hydroxylated m-HfO2(-111) with terminal and bridging OH coverages of 2.3 and 2.3 nm⁻², C atom (bonded to H, 2 C and Hf; one of 10 alike) of intact adsorbed HfCp2Me2, coverage 0.76 × 10¹⁴ cm⁻² by HSE06 ΔSCF on r2SCAN+rVV10 geometries (remark: not checked against measurements) → core-level C 1s binding-energy shift (relative to C bonded to H, 2 C and Hf in gaseous HfCp2Me2) -0.09 eV